{"compound": "Rh₅Co₇", "space_group": "P3m1", "method": "MACE-MPA-0 (machine-learned potential)", "min. optical phonon freq. at Γ (imag. as negative) [cm⁻¹]": 36.13}
{"compound": "Ta₆W", "space_group": "C2/m", "method": "EAM (force field)", "min. optical phonon freq. at Γ (imag. as negative) [cm⁻¹]": 83.71}
{"compound": "CoCu₈", "space_group": "I4/mmm", "method": "EAM (force field)", "min. optical phonon freq. at Γ (imag. as negative) [cm⁻¹]": 138.0}
{"compound": "MgCd2Zn2O5", "space_group": "I-4m2", "method": "MACE-MPA-0 (machine-learned potential)", "min. optical phonon freq. at Γ (imag. as negative) [cm⁻¹]": 53.91}
{"compound": "TiGeSe₄O₁₂", "space_group": "P1̄", "method": "MACE-MPA-0 (machine-learned potential)", "min. optical phonon freq. at Γ (imag. as negative) [cm⁻¹]": 62.88}
{"compound": "alpha-tetrathiafulvalene (C6H4S4)", "space_group": "P21/c", "system": "at 8 GPa", "method": "rVV10", "min. optical phonon freq. at Γ (imag. as negative) [cm⁻¹]": 64.67}
{"compound": "TlHgSbBr₆", "space_group": "P312", "method": "PET-OMAD-S (machine-learned potential)", "min. optical phonon freq. at Γ (imag. as negative) [cm⁻¹]": 16.04}
{"compound": "carbon dioxide (CO₂)", "space_group": "P4₂/mnm", "system": "at 4 GPa", "method": "HSE06+D3", "min. optical phonon freq. at Γ (imag. as negative) [cm⁻¹]": 134.6}